Calculated properties

oxygen vacancy defect in an amorphous HfO₂ capacitor with top and bottom TiN(111) electrodes and 5.2 more oxygen atoms per nm², 9.4 Å from the electrode's outer plane at interface 1, in the amorphous HfO2, at a site bonded to 4 Hf, 8.6×10¹³ per cm² by r2SCAN (remark: one site in one model; includes a wider rearrangement of the stack; not checked against measurements) => formation energy with E_F at the electrode Fermi level, relative to O₂ molecules 4.26 eV, scavenging energy for moving this site's O to an interstitial site inside the electrode (negative = favourable) 5.35 eV, scavenging energy for moving this site's O into an existing N vacancy in the electrode (negative = favourable) -0.63 eV, segregation energy of this site's O to the nearer interface (negative = segregation favored) -1.49 eV